interstitial H in amorphous InGaZnO4 (cooled at 270 K/ps), 168-atom sample no. 4 / HISS (remark: a learned potential made the glass; not checked against measurements) / (+1/-1) transition level below the conduction band minimum (most stable site for each charge state, hydride only for charge -1) -0.41 eV / depth of the thermodynamic transition level ε(+1/-1) below the CBM, using the most stable site for each charge 0.08 eV